Crystal & Space group & System & Method & Remark & Result \\
\hline
AuIn2 & Fm-3m & - & PBEsol & not checked against measurements & areal ballistic conductance for transport normal to the (001) plane 0.659 ×10¹⁵ S/m²; areal ballistic conductance for transport normal to the (110) plane 0.668 ×10¹⁵ S/m²; areal ballistic conductance for transport normal to the (111) plane 0.691 ×10¹⁵ S/m²; ballistic conductance per area, mean over all planes 0.673 ×10¹⁵ S/m² \\
B33 HfNi & - & r2SCAN-optimized geometry with lattice parameters a < c < b & r2SCAN + SOC & - & areal ballistic conductance for transport normal to the (111) plane 0.557 ×10¹⁵ S/m² \\